Computed values

* C49-TiSi2/Si(111) stack: r²SCAN with HSE06 band edges Schottky barrier to the conduction band 0.467 eV, Schottky barrier to the valence band 0.652 eV
* cubic AlP(100) covered by cubic NaCl(100): r²SCAN+rVV10 work of interfacial separation 0.541 J/m2, d_min (film–substrate) 2.77 Å, potential step due to the interface dipole -2.42 eV